Computed values

Tl6ICl5 (C2/m, #12) / r2SCAN+rVV10 / shortest Tl–Cl bond length: 3.06 Å / shortest Tl–I bond length: 3.39 Å